Relaxed structures from a DFT study of these cases:
- a 2-atom Au cluster on α-cristobalite SiO2(101) with 2.4 OSiMe3 and 2.4 OH per nm²
- a single Au adatom on α-cristobalite SiO2(101) with 2.4 OSiMe3 and 2.4 OH per nm²
- a 3-atom Au cluster on α-cristobalite SiO2(101) with 2.4 OSiMe3 and 2.4 OH per nm²
- a 4-atom Au cluster on α-cristobalite SiO2(101) with 2.4 OSiMe3 and 2.4 OH per nm²
- a 5-atom Au cluster on α-cristobalite SiO2(101) with 2.4 OSiMe3 and 2.4 OH per nm²
- a 6-atom Au cluster on α-cristobalite SiO2(101) with 2.4 OSiMe3 and 2.4 OH per nm²

They can include metastable forms and reference structures, such as a clean host or a free molecule. Learned potentials proposed many of the starting structures, and made any amorphous part.

A slab (Au4C12H48O64Si36), relaxed in r2SCAN+rVV10 with the first 40 atoms held:
164
Lattice="12.8567 0 0 -2.0524 12.6918 0 0 0 30.6" pbc="T T F"
H 7.08 2.814 2
H 3.353 5.987 2
H -0.375 9.16 2
H 8.755 12.333 2
H 1.73 0.184 2.474
H 10.859 3.357 2.474
H 7.132 6.53 2.474
H 3.405 9.703 2.474
O 5.86 1.102 3.332
O 2.133 4.275 3.332
O 11.262 7.448 3.332
O 7.535 10.621 3.332
Si 6.589 2.542 3.355
Si 2.862 5.715 3.355
Si -0.866 8.888 3.355
Si 8.264 12.061 3.355
Si 2.254 0.294 3.843
O 9.266 0.518 3.774
Si 11.383 3.467 3.843
O 5.539 3.691 3.774
Si 7.656 6.64 3.843
O 1.812 6.864 3.774
Si 3.929 9.813 3.843
O 10.942 10.037 3.774
O 0 2.816 3.898
O 9.129 5.989 3.898
O 5.402 9.162 3.898
O 1.675 12.335 3.898
Si 5.232 0.017 4.345
O 2.383 1.84 4.29
Si 1.505 3.19 4.345
O 11.512 5.013 4.29
Si 10.634 6.363 4.345
O 7.785 8.186 4.29
Si 6.907 9.536 4.345
O 4.058 11.358 4.29
O 7.806 2.577 4.414
O 4.078 5.75 4.414
O 0.351 8.923 4.414
O 9.48 12.096 4.414
Si 9.104 1.725 4.833
Si 5.376 4.892 4.843
Si 1.649 8.066 4.845
O 10.412 2.671 4.866
O 6.681 5.845 4.866
O 2.958 9.012 4.865
Si 10.776 11.235 4.853
O -0.773 12.186 4.867
O 5.298 0.653 5.828
O 1.563 3.794 5.844
O 10.689 6.996 5.831
O 6.898 10.131 5.866
O 8.884 1.139 6.315
O 5.164 4.289 6.322
O 1.437 7.477 6.331
O 10.547 10.645 6.338
O 2.092 11.41 7.108
O 9.533 5.089 7.18
Si 4.776 0.2 7.288
O 0.435 1.899 7.263
Si 1.104 3.368 7.331
Si 10.205 6.557 7.304
O 5.793 8.254 7.314
Si 6.468 9.718 7.374
O 11.054 0.592 7.725
Si 9.571 1.208 7.768
O 3.688 1.269 7.802
O 7.334 3.746 7.754
Si 5.827 4.326 7.792
O 3.57 6.943 7.804
Si 2.079 7.557 7.811
O 9.1 7.598 7.846
O -0.16 10.093 7.757
Si -1.661 10.683 7.821
O -0.005 4.423 7.852
O 5.386 10.754 8.007
Si 1.34 10.484 8.215
O 6.014 0.221 8.332
Si 12.537 0.905 8.3
O 9.667 2.719 8.341
Si 8.83 4.099 8.251
O 11.446 6.566 8.333
Si 5.068 7.225 8.336
O 2.34 3.42 8.367
O 5.909 5.844 8.352
O 2.147 9.08 8.356
O 7.732 9.754 8.377
O -1.593 12.192 8.392
O 8.643 0.322 8.742
Si 3.597 2.506 8.839
O 4.94 3.412 8.77
Si -0.135 5.704 8.824
O 1.179 6.645 8.793
O 10.317 9.758 8.807
Si 5.257 12.122 8.849
Si 8.982 8.851 8.868
O 1.399 11.417 9.523
O 8.876 4.752 9.738
O 12.496 1.541 9.791
H 12.22 2.457 9.895
H 8.371 5.557 9.892
O 5.112 7.766 9.86
H 4.458 8.406 10.192
O 3.414 1.993 10.343
H 7.663 2.367 10.332
O -0.33 5.176 10.337
O 8.767 8.279 10.349
H 0.822 11.315 10.302
O 5.125 11.879 10.477
H -0.134 8.168 10.614
H 10.998 7.889 10.858
H 6.085 1.899 10.965
H 8.023 12.121 10.977
H 10.078 1.175 11.14
H 3.643 4.962 11.068
H 6.314 9.687 11.082
C 7.15 1.95 11.2
H 6.581 6.278 11.217
C -0.879 7.786 11.321
Au 3.691 10.373 11.346
Si 7.825 0.278 11.644
C 9.692 0.254 11.581
H 0.862 3.345 11.559
H 5.114 4.182 11.627
C 4.05 4.307 11.845
Si -0.461 6.036 11.754
H 1.96 6.313 11.78
Si 3.224 2.629 11.863
Si 8.077 8.153 11.853
H 7.286 2.657 12.023
H 8.037 5.657 12.035
C 7.304 6.466 12.014
C 6.808 9.489 12.034
H 1.004 1.666 12.095
Au 2.589 8.22 12.109
C 1.403 2.679 12.232
H -0.846 8.447 12.19
H 10.217 5.048 12.313
Au -0.968 11.704 12.271
H 7.277 10.411 12.378
Au 1.213 10.455 12.398
H 10.119 0.159 12.583
C 1.219 6.116 12.595
H 3.969 4.827 12.803
C 11.188 5.104 12.809
H 6.04 9.205 12.758
H 3.827 0.476 12.895
H 11.548 4.081 12.95
H 6.751 6.42 12.957
H 9.919 9.33 13.023
C 4.056 1.527 13.104
H 5.137 1.658 13.114
H 1.582 5.219 13.093
C 9.345 8.412 13.188
H 1.205 2.976 13.265
H 1.177 6.919 13.349
H 10.046 7.587 13.291
C 5.165 12.416 13.31
H 4.079 12.326 13.366
H 5.602 11.464 13.614
H 11.053 5.55 13.796
H 7.522 0.477 14.045
H 3.683 1.744 14.109
H 8.816 8.519 14.141

A slab (Au4C12H48O64Si36), relaxed in r2SCAN+rVV10 with the first 40 atoms held:
164
Lattice="12.8567 0 0 -2.0524 12.6918 0 0 0 30.6" pbc="T T F"
H 7.08 2.814 2
H 3.353 5.987 2
H -0.375 9.16 2
H 8.755 12.333 2
H 1.73 0.184 2.474
H 10.859 3.357 2.474
H 7.132 6.53 2.474
H 3.405 9.703 2.474
O 5.86 1.102 3.332
O 2.133 4.275 3.332
O 11.262 7.448 3.332
O 7.535 10.621 3.332
Si 6.589 2.542 3.355
Si 2.862 5.715 3.355
Si -0.866 8.888 3.355
Si 8.264 12.061 3.355
Si 2.254 0.294 3.843
O 9.266 0.518 3.774
Si 11.383 3.467 3.843
O 5.539 3.691 3.774
Si 7.656 6.64 3.843
O 1.812 6.864 3.774
Si 3.929 9.813 3.843
O 10.942 10.037 3.774
O 0 2.816 3.898
O 9.129 5.989 3.898
O 5.402 9.162 3.898
O 1.675 12.335 3.898
Si 5.232 0.017 4.345
O 2.383 1.84 4.29
Si 1.505 3.19 4.345
O 11.512 5.013 4.29
Si 10.634 6.363 4.345
O 7.785 8.186 4.29
Si 6.907 9.536 4.345
O 4.058 11.358 4.29
O 7.806 2.577 4.414
O 4.078 5.75 4.414
O 0.351 8.923 4.414
O 9.48 12.096 4.414
Si 9.104 1.725 4.834
Si 5.376 4.892 4.843
Si 1.648 8.066 4.845
O 10.412 2.671 4.866
O 6.681 5.845 4.865
O 2.958 9.012 4.865
Si 10.776 11.235 4.854
O -0.774 12.186 4.866
O 5.295 0.652 5.828
O 1.562 3.794 5.845
O 10.693 6.999 5.829
O 6.898 10.131 5.866
O 8.882 1.141 6.316
O 5.169 4.289 6.322
O 1.434 7.476 6.331
O 10.548 10.645 6.339
O 2.07 11.42 7.115
O 9.523 5.096 7.171
Si 4.765 0.206 7.288
O 0.424 1.903 7.26
Si 1.095 3.371 7.331
Si 10.199 6.561 7.298
O 5.777 8.262 7.31
Si 6.46 9.723 7.373
O 11.046 0.591 7.732
Si 9.566 1.213 7.771
O 3.681 1.281 7.798
O 7.331 3.749 7.766
Si 5.825 4.332 7.795
O -0.013 4.43 7.847
O 3.564 6.939 7.81
Si 2.074 7.556 7.81
O 9.096 7.608 7.831
O -0.166 10.088 7.769
Si -1.664 10.685 7.825
O 5.384 10.767 8.001
Si 1.335 10.483 8.222
O 6.002 0.227 8.332
Si 12.531 0.908 8.301
O 9.666 2.727 8.337
Si 8.829 4.107 8.251
O 5.907 5.852 8.347
O 11.436 6.57 8.334
Si 5.062 7.23 8.335
O 2.326 3.422 8.373
O 2.146 9.08 8.353
O 7.721 9.752 8.382
O -1.596 12.197 8.391
O 8.63 0.338 8.745
Si 3.589 2.514 8.839
O 4.929 3.423 8.77
Si -0.145 5.708 8.823
O 1.169 6.651 8.793
O 10.305 9.766 8.812
Si 5.247 12.131 8.848
Si 8.976 8.851 8.864
O 1.391 11.409 9.534
O 8.888 4.763 9.736
O 12.493 1.55 9.789
H 12.205 2.463 9.888
H 8.429 5.598 9.878
O 5.107 7.773 9.859
H 4.456 8.417 10.187
O 3.413 1.994 10.341
O -0.339 5.179 10.336
O 8.767 8.257 10.338
H 7.69 2.389 10.363
H 0.924 11.215 10.368
O 5.113 11.887 10.475
H -0.148 8.175 10.614
H 6.097 1.906 10.947
H 10.987 7.898 10.873
H 6.379 9.737 11.015
H 8.012 12.11 10.97
H 3.608 4.974 11.061
H 10.082 1.162 11.155
C 7.156 1.956 11.21
H 6.569 6.269 11.202
C -0.886 7.792 11.327
Au 3.685 10.379 11.347
H 0.856 3.327 11.548
C 9.687 0.239 11.583
Si 7.821 0.277 11.647
H 5.098 4.198 11.578
C 4.04 4.32 11.825
Si -0.467 6.04 11.752
H 1.945 6.338 11.755
Si 8.062 8.145 11.839
Si 3.224 2.637 11.859
H 7.267 2.649 12.049
H 8.012 5.649 12.042
C 7.284 6.461 12.005
C 6.797 9.49 11.991
H 1.013 1.655 12.101
Au 2.574 8.222 12.085
C 1.403 2.672 12.229
H -0.845 8.45 12.198
H 10.209 5.075 12.331
H 7.249 10.389 12.412
Au 1.229 10.468 12.452
Au -0.962 11.692 12.513
H 10.111 0.128 12.585
C 1.218 6.121 12.581
H 5.972 9.184 12.64
H 3.983 4.837 12.785
C 11.189 5.107 12.812
H 3.886 0.49 12.873
H 11.535 4.077 12.928
H 6.719 6.428 12.942
H 9.896 9.326 13.024
C 4.066 1.546 13.104
H 1.6 5.221 13.058
H 5.14 1.723 13.151
C 9.32 8.409 13.183
H 1.201 2.979 13.259
H 1.177 6.911 13.349
H 10.021 7.584 13.293
C 5.155 12.412 13.31
H 4.067 12.346 13.367
H 5.569 11.449 13.607
H 11.075 5.537 13.809
H 7.528 0.461 14.052
H 3.653 1.729 14.1
H 8.784 8.517 14.131

A slab (Au4C12H48O64Si36), relaxed in r2SCAN+rVV10 with the first 40 atoms held:
164
Lattice="12.8567 0 0 -2.0524 12.6918 0 0 0 30.6" pbc="T T F"
H 7.08 2.814 2
H 3.353 5.987 2
H -0.375 9.16 2
H 8.755 12.333 2
H 1.73 0.184 2.474
H 10.859 3.357 2.474
H 7.132 6.53 2.474
H 3.405 9.703 2.474
O 5.86 1.102 3.332
O 2.133 4.275 3.332
O 11.262 7.448 3.332
O 7.535 10.621 3.332
Si 6.589 2.542 3.355
Si 2.862 5.715 3.355
Si -0.866 8.888 3.355
Si 8.264 12.061 3.355
Si 2.254 0.294 3.843
O 9.266 0.518 3.774
Si 11.383 3.467 3.843
O 5.539 3.691 3.774
Si 7.656 6.64 3.843
O 1.812 6.864 3.774
Si 3.929 9.813 3.843
O 10.942 10.037 3.774
O 0 2.816 3.898
O 9.129 5.989 3.898
O 5.402 9.162 3.898
O 1.675 12.335 3.898
Si 5.232 0.017 4.345
O 2.383 1.84 4.29
Si 1.505 3.19 4.345
O 11.512 5.013 4.29
Si 10.634 6.363 4.345
O 7.785 8.186 4.29
Si 6.907 9.536 4.345
O 4.058 11.358 4.29
O 7.806 2.577 4.414
O 4.078 5.75 4.414
O 0.351 8.923 4.414
O 9.48 12.096 4.414
Si 9.104 1.725 4.831
Si 5.377 4.892 4.849
Si 1.647 8.066 4.841
O 10.413 2.67 4.868
O 6.682 5.846 4.866
O 2.957 9.012 4.867
Si 10.78 11.232 4.854
O -0.779 12.197 4.868
O 5.265 0.653 5.827
O 1.563 3.816 5.835
O 10.671 6.992 5.838
O 6.906 10.155 5.85
O 8.879 1.127 6.305
O 5.189 4.303 6.34
O 1.411 7.474 6.322
O 10.615 10.61 6.339
O 9.551 5.103 7.236
O 2.074 11.449 7.2
Si 4.793 0.228 7.315
O 0.439 1.946 7.267
Si 1.113 3.418 7.33
Si 10.219 6.574 7.331
O 5.814 8.267 7.283
Si 6.466 9.746 7.354
O 11.073 0.583 7.681
O 3.592 6.9 7.687
Si 9.576 1.185 7.752
O 3.71 1.298 7.85
O 7.345 3.771 7.805
Si 5.838 4.352 7.82
Si 2.107 7.531 7.775
Si -1.597 10.664 7.827
O -0.003 4.455 7.856
O 9.124 7.618 7.897
O -0.098 10.078 7.862
O 5.373 10.764 7.977
Si 12.556 0.888 8.22
O 6.075 0.278 8.294
O 9.694 2.699 8.314
Si 8.857 4.083 8.286
O 11.481 6.607 8.336
Si 5.055 7.243 8.281
O 2.243 9.046 8.328
O 7.743 9.793 8.339
Si 1.422 10.452 8.305
O -1.53 12.21 8.314
O 2.352 3.462 8.354
O 5.913 5.876 8.381
O 8.692 0.285 8.735
O 4.939 3.455 8.806
Si -0.113 5.734 8.842
O 1.219 6.65 8.789
O 10.327 9.796 8.819
Si 3.596 2.549 8.865
Si 8.98 8.904 8.872
Si 5.27 12.121 8.861
O 1.562 11.251 9.688
O 12.517 1.454 9.776
O 8.941 4.673 9.795
O 4.976 7.847 9.789
H 4.418 8.62 9.929
H 12.188 2.338 9.982
H 8.347 5.392 10.032
O 3.347 2.055 10.365
H 7.388 2.29 10.396
O -0.301 5.208 10.351
O 8.698 8.404 10.376
O 5.101 11.832 10.435
H 1.507 10.846 10.578
H -0.31 8.254 10.653
H 6.633 6.176 10.84
H 10.861 7.79 10.891
H 5.793 1.808 10.969
H 9.77 1.062 11.094
H 6.163 9.824 11.102
C 6.846 1.864 11.244
H 3.608 5.016 11.23
C -1.008 7.772 11.345
Au 10.582 12.482 11.328
H 0.803 3.389 11.505
Si 7.533 0.191 11.683
H 5.078 4.161 11.696
H 7.855 12.104 11.707
C 9.387 0.364 11.843
Si -0.418 6.072 11.78
C 7.163 6.412 11.766
Si 7.857 8.14 11.769
Si 3.15 2.659 11.9
C 4.025 4.305 11.949
H 1.953 6.717 11.9
H 7.922 5.651 11.966
C 6.546 9.416 12.035
H 6.951 2.564 12.078
H 0.899 1.765 12.232
C 1.325 2.778 12.242
H -1.019 8.403 12.239
H 10.277 5.02 12.325
Au -0.34 11.018 12.363
C 1.235 6.282 12.601
H 6.418 6.33 12.562
H 5.7 8.992 12.585
H 6.942 10.248 12.618
Au 9.953 10.363 12.566
Au 1.977 10.092 12.736
H 9.66 0.747 12.83
C 11.241 5.109 12.832
H 3.575 0.449 12.907
H 3.975 4.766 12.938
H 11.616 4.097 13.002
H 1.658 5.365 13.004
C 3.862 1.48 13.141
H 3.697 11.931 13.108
H 4.948 1.525 13.2
H 1.135 3.192 13.234
H 9.829 7.485 13.217
C 4.751 12.199 13.247
C 8.977 8.157 13.29
H 1.121 7 13.419
H 5.277 11.306 13.584
H 11.085 5.569 13.81
H 9.331 9.093 13.826
H 6.856 0.246 14.051
H 3.463 1.709 14.133
H 8.316 7.776 14.081

A slab (Au4C12H48O64Si36), relaxed in PBEsol with the first 40 atoms held:
164
Lattice="12.8567 0 0 -2.0524 12.6918 0 0 0 30.6" pbc="T T F"
H 7.08 2.814 2
H 3.353 5.987 2
H -0.375 9.16 2
H 8.755 12.333 2
H 1.73 0.184 2.474
H 10.859 3.357 2.474
H 7.132 6.53 2.474
H 3.405 9.703 2.474
O 5.86 1.102 3.332
O 2.133 4.275 3.332
O 11.262 7.448 3.332
O 7.535 10.621 3.332
Si 6.589 2.542 3.355
Si 2.862 5.715 3.355
Si -0.866 8.888 3.355
Si 8.264 12.061 3.355
Si 2.254 0.294 3.843
O 9.266 0.518 3.774
Si 11.383 3.467 3.843
O 5.539 3.691 3.774
Si 7.656 6.64 3.843
O 1.812 6.864 3.774
Si 3.929 9.813 3.843
O 10.942 10.037 3.774
O 0 2.816 3.898
O 9.129 5.989 3.898
O 5.402 9.162 3.898
O 1.675 12.335 3.898
Si 5.232 0.017 4.345
O 2.383 1.84 4.29
Si 1.505 3.19 4.345
O 11.512 5.013 4.29
Si 10.634 6.363 4.345
O 7.785 8.186 4.29
Si 6.907 9.536 4.345
O 4.058 11.358 4.29
O 7.806 2.577 4.414
O 4.078 5.75 4.414
O 0.351 8.923 4.414
O 9.48 12.096 4.414
Si 9.106 1.723 4.846
O 10.418 2.672 4.883
Si 5.377 4.891 4.855
O 6.687 5.846 4.882
Si 1.652 8.065 4.856
O 2.963 9.016 4.882
Si 10.779 11.234 4.866
O -0.767 12.188 4.881
O 10.69 7.004 5.838
O 5.289 0.625 5.853
O 1.562 3.801 5.852
O 6.908 10.128 5.877
O 8.875 1.143 6.338
O 5.157 4.289 6.341
O 1.439 7.473 6.349
O 10.553 10.652 6.362
O 9.532 5.085 7.176
O 2.077 11.424 7.233
Si 4.792 0.208 7.342
O 0.479 1.876 7.273
Si 1.121 3.362 7.348
Si 10.208 6.554 7.317
O 5.78 8.268 7.339
Si 6.48 9.725 7.396
O 11.07 0.602 7.719
Si 9.586 1.222 7.788
O 7.338 3.729 7.757
Si 5.838 4.339 7.812
O 3.582 6.919 7.83
Si 2.086 7.537 7.834
O -0.15 10.088 7.792
O 3.712 1.292 7.863
O -0.019 4.387 7.891
O 9.1 7.588 7.884
Si -1.651 10.69 7.854
O 5.405 10.777 8.03
Si 12.548 0.917 8.328
Si 8.829 4.107 8.269
Si 1.34 10.461 8.323
O 6.044 0.251 8.383
O 9.686 2.733 8.375
O 2.358 3.451 8.389
O 5.95 5.861 8.367
O 11.454 6.563 8.351
Si 5.077 7.23 8.375
O 2.155 9.05 8.419
O 7.741 9.753 8.415
O -1.594 12.194 8.453
O 8.681 0.339 8.799
O 4.958 3.45 8.831
O 1.191 6.614 8.822
O 10.329 9.757 8.848
Si 3.612 2.54 8.896
Si -0.139 5.684 8.855
Si 8.993 8.846 8.913
Si 5.287 12.137 8.898
O 1.344 11.307 9.696
O 12.479 1.59 9.809
O 8.869 4.767 9.759
H 12.229 2.529 9.861
H 8.397 5.609 9.884
O 5.126 7.743 9.915
H 4.472 8.395 10.266
O 3.415 2.039 10.406
O -0.345 5.174 10.383
O 8.793 8.281 10.407
H 7.958 2.398 10.535
O 5.17 11.872 10.535
H -0.1 8.19 10.588
H 1.239 10.902 10.592
H 6.303 1.967 11.036
H 11.038 7.935 10.967
H 10.256 0.941 11.131
H 8.079 11.868 11.135
H 6.363 9.675 11.2
C 7.361 1.947 11.341
H 3.786 4.947 11.343
H 6.616 6.271 11.385
C -0.799 7.832 11.364
Au 3.788 10.367 11.421
H 2.033 6.415 11.552
C 9.803 0.087 11.658
Si 7.944 0.224 11.73
H 0.89 3.235 11.747
Si -0.362 6.083 11.787
H 5.234 4.075 11.878
Si 8.148 8.135 11.942
Si 3.29 2.567 11.981
H 8.162 5.616 12.031
C 4.161 4.221 12.081
C 7.423 6.428 12.12
Au 2.641 8.198 12.078
H 7.474 2.595 12.227
H -0.693 8.51 12.23
C 6.823 9.416 12.167
H 1.088 1.58 12.369
C 1.483 2.608 12.43
C 1.395 6.165 12.466
H 10.364 5.126 12.587
H 7.236 10.33 12.617
H 10.224 0.056 12.676
H 6.024 9.037 12.827
Au 1.485 10.459 12.762
H 3.884 0.321 12.862
H 1.844 5.25 12.875
H 5.253 1.474 13.02
C 11.39 5.189 12.983
C 4.162 1.368 13.099
H 11.759 4.161 13.134
H 4.074 4.677 13.082
H 6.965 6.346 13.12
H 10.017 9.363 13.072
C 9.446 8.433 13.247
H 1.384 6.928 13.284
H 10.167 7.609 13.34
H 4.16 12.293 13.446
C 5.259 12.35 13.388
H 1.338 2.961 13.464
Au -0.664 11.316 13.708
H 5.672 11.373 13.681
H 11.359 5.689 13.964
H 7.641 0.399 14.139
H 3.876 1.545 14.149
H 8.928 8.534 14.216

A slab (Au4C12H48O64Si36), relaxed in rev-vdW-DF2 with the first 40 atoms held:
164
Lattice="12.8567 0 0 -2.0524 12.6918 0 0 0 30.6" pbc="T T F"
H 7.08 2.814 2
H 3.353 5.987 2
H -0.375 9.16 2
H 8.755 12.333 2
H 1.73 0.184 2.474
H 10.859 3.357 2.474
H 7.132 6.53 2.474
H 3.405 9.703 2.474
O 5.86 1.102 3.332
O 2.133 4.275 3.332
O 11.262 7.448 3.332
O 7.535 10.621 3.332
Si 6.589 2.542 3.355
Si 2.862 5.715 3.355
Si -0.866 8.888 3.355
Si 8.264 12.061 3.355
Si 2.254 0.294 3.843
O 9.266 0.518 3.774
Si 11.383 3.467 3.843
O 5.539 3.691 3.774
Si 7.656 6.64 3.843
O 1.812 6.864 3.774
Si 3.929 9.813 3.843
O 10.942 10.037 3.774
O 0 2.816 3.898
O 9.129 5.989 3.898
O 5.402 9.162 3.898
O 1.675 12.335 3.898
Si 5.232 0.017 4.345
O 2.383 1.84 4.29
Si 1.505 3.19 4.345
O 11.512 5.013 4.29
Si 10.634 6.363 4.345
O 7.785 8.186 4.29
Si 6.907 9.536 4.345
O 4.058 11.358 4.29
O 7.806 2.577 4.414
O 4.078 5.75 4.414
O 0.351 8.923 4.414
O 9.48 12.096 4.414
Si 9.104 1.721 4.852
O 10.42 2.671 4.893
Si 5.376 4.888 4.862
O 6.689 5.846 4.892
Si 1.649 8.062 4.863
O 2.966 9.013 4.892
Si 10.777 11.23 4.873
O -0.765 12.186 4.893
O 5.295 0.651 5.844
O 10.697 7.006 5.84
O 1.573 3.801 5.855
O 6.898 10.136 5.881
O 8.865 1.123 6.338
O 5.156 4.273 6.346
O 1.419 7.459 6.353
O 10.537 10.632 6.366
O 9.497 5.096 7.174
O 2.061 11.413 7.15
Si 4.753 0.212 7.313
O 0.417 1.891 7.263
Si 1.085 3.373 7.343
Si 10.181 6.568 7.313
O 5.749 8.265 7.328
Si 6.44 9.733 7.395
O 11.044 0.548 7.75
Si 9.566 1.199 7.796
O 3.651 1.292 7.812
O 7.327 3.701 7.8
Si 5.823 4.318 7.828
O -0.049 4.431 7.839
O 3.559 6.884 7.832
Si 2.07 7.531 7.841
O 9.064 7.621 7.839
O -0.172 10.046 7.81
Si -1.671 10.672 7.863
O 5.349 10.782 8.022
Si 12.531 0.9 8.328
Si 8.831 4.097 8.276
Si 1.334 10.464 8.267
O 5.979 0.255 8.389
O 9.7 2.724 8.358
O 2.299 3.44 8.42
O 5.94 5.849 8.377
O 11.405 6.575 8.381
Si 5.057 7.216 8.368
O 2.171 9.062 8.39
O 7.688 9.768 8.437
O -1.573 12.191 8.434
O 8.625 0.346 8.803
O 4.916 3.431 8.829
O 1.153 6.64 8.842
Si 3.567 2.516 8.884
Si -0.17 5.692 8.854
Si 8.947 8.848 8.909
O 10.287 9.768 8.871
Si 5.227 12.141 8.901
O 1.387 11.385 9.597
O 12.478 1.563 9.819
O 8.898 4.758 9.771
H 12.197 2.491 9.898
H 8.432 5.601 9.907
O 5.092 7.751 9.906
H 4.449 8.424 10.223
O 3.393 1.975 10.389
O -0.358 5.123 10.366
O 8.736 8.221 10.382
H 0.888 11.188 10.424
H 7.779 2.423 10.47
O 5.103 11.889 10.542
H -0.182 8.123 10.661
H 10.938 7.837 10.897
H 6.163 1.957 11.046
H 8.038 12.024 11.027
H 6.344 9.721 11.105
H 10.162 1.093 11.176
H 3.619 4.966 11.17
C 7.231 1.978 11.31
H 6.525 6.233 11.311
C -0.935 7.737 11.368
Au 3.647 10.393 11.447
C 9.741 0.184 11.629
H 0.826 3.283 11.628
Si 7.868 0.272 11.72
H 5.105 4.17 11.713
Si -0.513 5.98 11.801
Si 3.209 2.602 11.93
C 4.033 4.29 11.934
H 1.912 6.292 11.859
Si 8.046 8.115 11.909
H 8.014 5.605 12.093
C 7.276 6.421 12.092
C 6.776 9.462 12.08
H 0.992 1.602 12.194
H 7.36 2.651 12.174
Au 2.558 8.222 12.245
H -0.906 8.397 12.247
C 1.382 2.629 12.312
H 10.161 4.944 12.317
H 7.237 10.361 12.508
H 10.172 0.079 12.638
Au 1.157 10.463 12.564
Au -1.093 11.632 12.643
C 1.162 6.081 12.672
H 5.957 9.144 12.744
C 11.127 5.019 12.838
H 3.873 0.427 12.917
H 3.95 4.787 12.914
H 11.504 3.997 12.996
H 6.749 6.38 13.061
H 9.888 9.322 13.086
C 4.059 1.486 13.161
H 5.141 1.661 13.206
H 1.532 5.191 13.193
C 9.309 8.4 13.259
H 1.19 2.942 13.351
H 1.087 6.899 13.421
H 10.013 7.571 13.398
C 5.221 12.42 13.407
H 4.128 12.335 13.478
H 5.662 11.466 13.723
H 10.964 5.476 13.825
H 7.59 0.5 14.131
H 3.647 1.66 14.168
H 8.754 8.528 14.203

A slab (Au4C12H48O64Si36), relaxed in PBEsol with the first 40 atoms held:
164
Lattice="12.8567 0 0 -2.0524 12.6918 0 0 0 30.6" pbc="T T F"
H 7.08 2.814 2
H 3.353 5.987 2
H -0.375 9.16 2
H 8.755 12.333 2
H 1.73 0.184 2.474
H 10.859 3.357 2.474
H 7.132 6.53 2.474
H 3.405 9.703 2.474
O 5.86 1.102 3.332
O 2.133 4.275 3.332
O 11.262 7.448 3.332
O 7.535 10.621 3.332
Si 6.589 2.542 3.355
Si 2.862 5.715 3.355
Si -0.866 8.888 3.355
Si 8.264 12.061 3.355
Si 2.254 0.294 3.843
O 9.266 0.518 3.774
Si 11.383 3.467 3.843
O 5.539 3.691 3.774
Si 7.656 6.64 3.843
O 1.812 6.864 3.774
Si 3.929 9.813 3.843
O 10.942 10.037 3.774
O 0 2.816 3.898
O 9.129 5.989 3.898
O 5.402 9.162 3.898
O 1.675 12.335 3.898
Si 5.232 0.017 4.345
O 2.383 1.84 4.29
Si 1.505 3.19 4.345
O 11.512 5.013 4.29
Si 10.634 6.363 4.345
O 7.785 8.186 4.29
Si 6.907 9.536 4.345
O 4.058 11.358 4.29
O 7.806 2.577 4.414
O 4.078 5.75 4.414
O 0.351 8.923 4.414
O 9.48 12.096 4.414
Si 9.106 1.723 4.843
O 10.418 2.671 4.884
Si 5.379 4.892 4.859
O 6.688 5.847 4.882
Si 1.651 8.066 4.854
O 2.963 9.015 4.882
Si 10.784 11.232 4.865
O -0.773 12.2 4.883
O 5.261 0.639 5.845
O 10.671 6.988 5.848
O 1.551 3.797 5.854
O 6.916 10.159 5.856
O 8.872 1.124 6.325
O 1.417 7.48 6.344
O 5.183 4.313 6.361
O 10.623 10.613 6.358
O 9.55 5.106 7.275
O 5.803 8.277 7.29
O 2.066 11.462 7.276
Si 4.798 0.241 7.353
O 0.428 1.956 7.356
Si 1.112 3.43 7.368
Si 10.217 6.582 7.353
Si 6.466 9.756 7.365
O 11.068 0.565 7.7
O 3.598 6.894 7.727
Si 9.575 1.192 7.776
O 7.345 3.763 7.817
Si 5.842 4.368 7.843
Si 2.114 7.544 7.806
O 3.72 1.326 7.887
O -0.004 4.479 7.891
O 9.11 7.627 7.911
O -0.096 10.068 7.909
Si -1.596 10.667 7.857
O 5.373 10.788 7.98
O 6.081 0.304 8.341
Si 12.538 0.878 8.288
O 9.712 2.707 8.339
Si 8.852 4.084 8.326
Si 5.064 7.258 8.317
O 2.359 3.493 8.392
O 5.939 5.893 8.416
O 11.477 6.636 8.369
O 2.264 9.057 8.373
O 7.735 9.808 8.371
Si 1.418 10.456 8.384
O -1.523 12.209 8.368
O 8.696 0.309 8.793
O 1.221 6.675 8.836
Si 3.604 2.577 8.914
O 4.949 3.488 8.857
Si -0.116 5.758 8.886
Si 8.974 8.909 8.901
O 10.326 9.8 8.853
Si 5.276 12.129 8.9
O 5.004 7.867 9.83
O 1.546 11.227 9.787
O 12.442 1.407 9.863
O 8.913 4.642 9.853
H 4.49 8.686 9.942
H 12.193 2.325 10.074
H 8.285 5.341 10.108
O 3.359 2.087 10.423
O -0.311 5.237 10.406
O 8.701 8.411 10.414
O 5.108 11.784 10.471
H 7.411 2.276 10.612
H -0.337 8.278 10.607
H 1.4 10.847 10.695
H 5.755 1.764 11.027
H 6.691 6.204 10.976
H 10.842 7.842 10.992
H 9.758 0.761 11.205
H 6.295 9.986 11.267
C 6.793 1.797 11.389
H 3.685 5.031 11.405
C -0.987 7.83 11.378
Au 10.369 12.457 11.407
H 0.807 3.471 11.54
Si 7.453 0.104 11.789
Si -0.374 6.142 11.829
H 2.037 6.675 11.815
H 5.119 4.105 11.908
C 7.287 6.423 11.88
Si 7.914 8.182 11.852
Si 3.132 2.657 11.98
H 8.091 5.679 12.004
C 9.288 0.278 12.079
C 4.051 4.277 12.118
C 6.523 9.37 12.148
H 0.845 1.797 12.212
H -0.923 8.511 12.249
H 6.832 2.444 12.281
C 1.298 2.808 12.27
H 7.745 12.003 12.253
H 5.606 8.822 12.418
H 10.343 5.069 12.498
Au -0.52 11.089 12.459
C 1.315 6.35 12.581
Au 9.807 10.318 12.642
H 6.597 6.292 12.731
Au 1.824 10.329 12.936
H 3.373 0.421 13.035
H 9.474 0.914 12.961
C 11.336 5.198 12.959
H 6.778 10.052 12.974
H 3.538 11.696 13.02
H 3.966 4.702 13.131
H 1.706 5.445 13.065
C 3.783 1.435 13.214
H 4.879 1.364 13.209
H 11.743 4.193 13.159
H 1.097 3.195 13.283
H 1.261 7.159 13.331
H 9.838 7.435 13.295
C 4.582 12.02 13.27
C 9.061 8.209 13.376
H 5.133 11.136 13.621
H 11.217 5.705 13.93
H 9.563 9.063 13.975
H 6.559 0.039 14.108
H 8.329 7.906 14.15
H 3.467 1.744 14.225
